Calculated properties

According to LDA, the Sc_Cu^{×} defect in ScCuZnAl [F-43m, no. 216] (32-atom supercell, elemental reference states) (remark: doubtful: it includes the strain energy of another functional's geometry) has a formation enthalpy of 1.3 eV.
According to r2SCAN+rVV10, the v_Ti^{×} defect in TiCo7 [Fm-3m, no. 225] (supercell size: 32 atoms, chemical potential limit: Ti-rich) (remark: doubtful) has a formation enthalpy of 2.4 eV.
At the BLYP+U level, GdPd2Si2 [Fmmm, no. 69] shows a density of states within about 0.4 eV of the Fermi energy of 0.503 states/eV per atom, a spin polarization P close to the Fermi level of -4.69 % and a highest spin moment of any atom of 6.900 Bohr magnetons.
At the HSE06 level, the Al_Pt^{×} defect in Ti2PtAl3 [P63/mmc, no. 194] (36 atoms/cell) (remark: doubtful) shows a net μ_spin per cell of 14.11 Bohr magnetons.
According to PBEsol+DMFT, the v_Fe^{×} defect in Fe2Pt [Fd-3m, no. 227] (24 atoms/cell) has a highest long-lived on-site d-electron moment in the paramagnetic (PM) phase of 2.386 Bohr magnetons and an instantaneous d-shell moment (maximum over sites) of 2.694 Bohr magnetons.
According to HSE06, the (001) surface of Au6Ag5In [Immm] (6.1 Å film) has a density of states within about 0.2 eV of the Fermi energy of 0.293 states/eV per atom.
According to LAK, CuCoSi [P-62m] has a density of states within about 0.4 eV of the Fermi energy of 0.354 states/eV per atom.
At the r2SCAN level, a Ca3Zn2Ge4(010) slab [C2/m, no. 12] (8.4 Å thick) shows an average nearest-neighbor distance of 2.663 Å, a slab thickness between the outermost nuclei of 6.688 Å and a minimum nearest-neighbour distance of 2.459 Å.
According to r2SCAN+D3(BJ), the Va_V^{×} defect (7-fold site) in V2Se3 [C2/m, no. 12] (30 atoms/cell) (remark: doubtful) has a density of states within about 0.4 eV of the Fermi energy of 0.381 states/eV per atom, a spin polarization P close to the Fermi level of -8.22 %, a net μ_spin per cell of 4.804 Bohr magnetons and a highest spin moment of any atom of 1.421 Bohr magnetons.
According to r2SCAN, Cu9AlIn2 [Immm] has a density of states within about 0.4 eV of the Fermi energy of 0.254 states/eV per atom and a ΔE_mix vs. Fm-3m Cu3Al and Fm-3m Cu3In of -0.717 meV atom⁻¹.
At the PBEsol level, a Ti3MoPt(001) slab [Cmcm, no. 63] (8.8 Å thick) shows a surface energy per unit area of 2.3 J m⁻².
According to HSE06, the Ga_In defect in indium [I4/mmm, no. 139] (1-in-32 replacement) has a density of states within about 0.4 eV of the Fermi energy of 0.376 states/eV per atom.
According to v2-sregTM, Ta3CuPd [Fmm2] has a theoretical band-gap energy of 0.0 eV.
At the LDA level, the Bi_V defect in MoVSe3Te [P3m1, no. 156] (1-in-4 replacement) shows a density of states within about 0.4 eV of the Fermi energy of 0.463 states/eV per atom, a net μ_spin per cell of 0.001 Bohr magnetons and a highest spin moment of any atom of 0.000 Bohr magnetons.
According to TM, the Ta_Hf defect in HfVMn4 [F-43m, no. 216] (1-in-4 replacement) (remark: doubtful: it includes the strain energy of another functional's geometry) has a substitution energy of 0.1 eV.
According to HSE06, a V3Ru3Ga2(11-20) slab [R3m, no. 160] (10.5 Å thick) (remark: doubtful: it includes the strain energy of another functional's geometry) has a surface energy per unit area of 2.6 J m⁻².
At the r2SCAN+rVV10 level, MnS6F2 [C2/m, no. 12] (remark: not the ground state) shows a theoretical band-gap energy of 1.6 eV.
At the PBEsol level, a Pb4SnSe2Te3(010) slab [Cm, no. 8] (6.7 Å thick) shows an electron affinity of 4.1 eV.
At the r2SCAN level, Sr2IrGa2 [C2/m, no. 12] shows a lowest Γ-point phonon frequency excluding acoustic modes (imaginary reported as negative) of 49.11 cm-1.
According to r2SCAN+D3(BJ), the Lu_Sc defect in Sc2Pt5Ge [Pbam, no. 55] (1-in-8 replacement) has a substitution energy of 0.1 eV.
According to MS1, the Re_Si defect (4-fold site) in benitoite-type BaSi4O9 (1-in-8 replacement) has a theoretical E_LUMO − E_HOMO of 1.052 eV.
At the MACE-MPA-0 (machine-learned potential) level, Hf2ZrC2N [P3m1, no. 156] shows a bulk elastic modulus of 272 GPa.
According to PET-OMat-S (machine-learned potential), Cd3Hg2S5 [Imm2, no. 44] has a lowest Γ-point phonon frequency excluding acoustic modes (imaginary reported as negative) of 27.00 cm-1.
At the r2SCAN level, Sb substituting for Se (site 1 of 2) in Ag2Ga2Se3Te [C2] (1 in 12) (remark: doubtful) shows a net μ_spin per cell of 0.215 Bohr magnetons and a highest spin moment of any atom of 0.050 Bohr magnetons.
According to r2SCAN+D3(BJ), ZrIBr2 [Cmcm, no. 63] has a lattice constant a of 11.82 Å, a b-axis lattice constant of 7.257 Å and a c of 6.309 Å.
According to PET-MAD-S 1.6 (machine-learned potential), Ca2Pd6Sn [P-3m1] has an elastic modulus C44 of 17.39 GPa, a VRH Poisson's ratio of 0.392, an aggregate compressional wave velocity V_P of 4.051 km s⁻¹, a polycrystalline transverse sound velocity of 1.705 km s⁻¹ and a θ_D from elastic constants of 215.1 K.
According to PET-OMAD-S (machine-learned potential), Sr2Y2Au2Se3S3 [Pm] has a mean atomic volume of 24 Å³ per atom.
According to B3LYP, Os4Sb4TeS3 [P1, no. 1] has a theoretical band-gap energy of 2.1 eV.
According to r2SCAN, RbNaCdTe2 [Cccm, no. 66] has a mean atomic volume of 36 Å³ per atom.
At the r2SCAN level, the Nb_Sb^{×} defect in GeNb2SiSb2 [P-4m2, no. 115] (24 atoms/cell) shows an average outward breathing displacement of the defect's nearest neighbours of -0.037 Å and a maximum displacement of a host atom from its unrelaxed position of 0.065 Å.
At the PBEsol level, a NiCu(001) slab [C2/m, no. 12] (17.0 Å thick) shows a surface energy per unit area of 2.2 J m⁻².
At the r2SCANh level, Fr2AgInCl6 [Fm-3m, no. 225] shows a theoretical maximum gap around the Fermi energy of 2.452 eV and a theoretical E_LUMO − E_HOMO of 2.452 eV.